{"compound": "Al-Sc compound Al2Sc", "space_group": "#227", "system": "freestanding [110]-oriented nanowire, 0.62 nm in diameter,, 9 atoms per unit cell, composition Al6Sc3", "method": "PBEsol on rescaled r2SCAN geometries", "remark": "not checked against measurements", "per-atom excess energy E_exc vs. bulk (0 K) [eV per atom]": 1.227, "surface excess energy based on nominal area at 0 K [J m⁻²]": 1.71}